{"compound": "ordered Mg0.25Zn0.75S0.5Se0.5", "space_group": "No. 156", "system": "+1% uniaxial strain along [1-100]", "method": "PBEsol", "lattice constant a [Å]": 3.950, "lattice constant c [Å]": 12.94, "density [g/cm³]": 4.232, "mean distance to the nearest neighbour [Å]": 2.393, "shortest distance from S to its first shell of neighbours [Å]": 2.329, "longest distance from S to its first shell of neighbours [Å]": 2.451}
{"compound": "FeCoO2 (iron cobalt oxide)", "space_group": "No. 156", "method": "vdW-DF-C09", "calculated band gap [eV]": 0.00}
{"compound": "zinc aluminate spinel", "space_group": "No. 227", "system": "+3% biaxial strain in the (001) plane", "method": "revPBE", "energy relative to the unstrained cell [meV/atom]": 12.75, "mean in-plane stress, positive in tension [GPa]": 6.605}
{"compound": "In2CdSiO6", "space_group": "No. 123", "system": "at 8 GPa", "method": "PBE", "volume [Å³ per atom]": 11.6}
{"compound": "SnZrSSe3", "system": "freestanding sheet, +1.2% uniaxial strain along a shortest lattice vector", "method": "PBE", "work function [eV]": 6.00}
{"compound": "AgCuCoSn intermetallic", "space_group": "No. 216", "method": "PBEsol", "density [g/cm³]": 9.869, "mean distance to the nearest neighbour [Å]": 2.672, "lattice constant a [Å]": 6.170, "mean distance from the Co site to its 8 nearest neighbours [Å]": 2.672}
{"compound": "PbSi4C5", "space_group": "No. 156", "method": "r²SCAN", "calculated band gap [eV]": 0.83}
{"compound": "willemite-II silicon nitride", "system": "+3% uniaxial strain along [001]", "method": "HSE06@PBE", "calculated band gap [eV]": 5.43, "measured": "unstrained Si3N4 (amorphous): band gap 5.0 eV (stoichiometric)"}
{"compound": "VPdGe (vanadium palladium germanide)", "space_group": "No. 129", "method": "PET-MAD-S 1.6 (machine-learned potential)", "formation energy [eV per atom]": -0.33}
{"compound": "NbWMo2Ge8 (niobium tungsten molybdenum germanide)", "space_group": "No. 47", "method": "PET-OMAD-S (machine-learned potential)", "formation energy [eV per atom]": -0.22}
{"compound": "tin selenide (SnSe)", "system": "freestanding sheet", "method": "HSE06@PBE", "calculated band gap [eV]": 1.37}
{"compound": "TaZrSe2Te2", "space_group": "No. 10", "method": "PBEsol", "density [g/cm³]": 7.580, "mean distance to the nearest neighbour [Å]": 2.677, "lattice constant a [Å]": 6.338, "lattice constant b [Å]": 3.608, "lattice constant c [Å]": 6.568, "β of the conventional cell [°]": 91.71}